Simulation summary

BiS₂ (bismuth disulfide) (C2/m, monoclinic), +1.6% strain applied along the [001] axis
functional: HSE06+D3(BJ)
calculated smallest direct gap: 1.998 eV

BaTiO₃ (BTO) (P6₃/mmc, hexagonal)
functional: HSE06
calculated smallest direct gap: 3.273 eV
experiment: BaTiO3 (tetragonal, P4mm): smallest direct gap 3.05 eV (single crystal, 298 K, from k^2 extrapolation, optical absorption edge)